Simulation summary

formula	symmetry	system	method	remark	result
triclinic MnIr2Ni6(001)	P-1, #2	5.4 Å thick film	r²SCAN	not the ground state	surface energy 2.49 J/m2
Ta5Ru	-	thin film exposing the (010) face, roughly 14 Å in thickness, a {110} face of the cubic parent, outermost tantalum substituted with hafnium	PBEsol	-	density of states within about 0.2 eV of the Fermi level 1.196 states/eV per atom
monoclinic Pd7Sn4Pb4	Pm, #6	-	LDA	doubtful: it includes the strain energy of another functional's geometry	energy of mixing from Pd7Sn8 and Pd7Pb8 in the P2/m structure 15.78 meV/atom
orthorhombic Zr4VC2N3	Imm2, #44	neutral Zr vacancy (site 3 of 4), supercell size: 30 atoms	HSE06	-	density of states within about 0.4 eV of the Fermi level 0.207 states/eV per atom
tetragonal Ta5VMo4(110)	P4/mmm, #123	4.5 Å thick film	r2SCAN+SOC	doubtful	density of states within about 0.2 eV of the Fermi level 1.171 states/eV per atom
monoclinic SrVSbO6	Cm, #8	-	HSE06	doubtful: it includes the strain energy of another functional's geometry	energy of mixing from SrV2O6 and SrSb2O6 in the C2/m structure 34.31 meV/atom
tetragonal ScHfCo2	P4/mmm, #123	-	PBEsol+SOC	-	calculated band gap 0.00 eV
cubic YScInAl(110)	F-43m, #216	10.0 Å thick film	rev-vdW-DF2	-	work function 3.74 eV
monoclinic InGa5P4As2	Cm, #8	neutral Ga vacancy (site 3 of 5), supercell size: 36 atoms	r2SCANh	doubtful: the moment doesn't fit the electron count, so bands are partly filled on this k-mesh	calculated widest gap near the Fermi level 1.104 eV; calculated gap between filled and empty levels 0.000 eV; net spin moment of the cell 1.5 μB; largest spin moment on one atom 0.366 μB
trigonal HfTaCN(11-20)	P3m1, #156	6.2 Å thick film	r²SCAN	-	mean distance to the nearest neighbour 2.098 Å; distance between the film's outermost nuclei 4.715 Å; shortest distance between two atoms 2.021 Å
tetragonal TiMnSb	P4/nmm, #129	-	PET-OMat-S (machine-learned potential)	-	volume 17.4 Å³/atom
monoclinic Bi2Sb2S3Te3	Pm, #6	two-dimensional crystal, 2 layers thick	HSEsol+SOC	-	calculated band gap 0.24 eV
orthorhombic InGa2N2As(010)	Imm2, #44	7.3 Å thick film	PBEsol	doubtful	work function 3.92 eV
monoclinic Ta2Nb2Cr6CoNi	P2/m, #10	-	HSE06	-	density of states within about 0.4 eV of the Fermi level 0.865 states/eV per atom
Sr2AlNbO6	Fm-3m	Sc substituting for Nb, 1 in 4	r²SCAN	-	net spin moment of the cell 1.997 μB; largest spin moment on one atom 0.170 μB
cubic Ca2PtPd(110)	Fm-3m, #225	9.7 Å thick film	HSEsol	-	calculated band gap 0.00 eV
monoclinic CuCo2Sn2	P2/c, #13	Ni substitutional on Co (11-fold site), 1/12 substitution	PBEsol	doubtful: it relaxed to a cell whose proportions differ from the given one's by over 8%	substitution energy -0.30 eV
orthorhombic Pd3In(100)	Pmmn, #59	6.9 Å thick film	mBEEF	-	calculated band gap 0.00 eV
PtTeSe4	-	neutral Se vacancy (next to 1 Pt and 2 Te) in a sheet, supercell size: 36 atoms	SG4	-	ionization potential 5.06 eV
hexagonal Zr2Mo3Ir	P63/mmc, #194	-	MS-B86bl	-	density of states within about 0.4 eV of the Fermi level 0.804 states/eV per atom
trigonal AuCu5Sn6	P-31m, #162	-	PET-OMat-S (machine-learned potential)	-	lowest optical phonon at the zone centre (negative if imaginary) 57.06 cm⁻¹
tetragonal TiNb2As(110)	I-4, #82	14.4 Å thick film	r²SCAN	-	density of states within about 0.2 eV of the Fermi level 0.796 states/eV per atom
orthorhombic Sr2CdAsSb	Cmc21, #36	-	r²SCAN	-	lattice constant a 4.591 Å; lattice constant b 17.12 Å; lattice constant c 8.025 Å
wurtzite-stannite Ag2ZnGeS4	-	Hg substitutional on Zn, 1/4 substitution	r²SCAN	-	substitution energy 1.46 eV
tetragonal Cs2CdGeO4	I-4, #82	-	r²SCAN	-	volume 19.7 Å³/atom
orthorhombic Mg2Pd3Cu3	Pmmm, #47	neutral Cu-on-Mg antisite defect, supercell size: 32 atoms	r²SCAN	-	mean outward shift of the defect site's first shell of neighbours -0.041 Å; largest shift of a host atom 0.083 Å
orthorhombic YCuO3	Pnma, #62	-	HSE06	-	calculated smallest direct gap 1.757 eV
orthorhombic ordered In0.5Ga0.5Se	Pmma, #51	Hg substitutional on In, 1/8 substitution	r2SCAN+rVV10	doubtful: the moment doesn't fit the electron count, so bands are partly filled on this k-mesh	net spin moment of the cell 0.556 μB; largest spin moment on one atom 0.040 μB
triclinic In2Ga2PAs3	P1, #1	-	PBEsol	doubtful: it relaxed to a cell whose proportions differ from the given one's by over 8%	calculated gap between filled and empty levels 0.102 eV
PdSe	P42/m	C substituting for Se, 1 in 16	r²SCAN	-	substitution energy 3.91 eV
hexagonal ScZr2Zn6(10-10)	P6/mmm, #191	6.4 Å thick film	r²SCAN	-	density of states within about 0.2 eV of the Fermi level 0.883 states/eV per atom
rhombohedral Al3B2As5	R3m, #160	-	PBEsol	-	volume 19.1 Å³/atom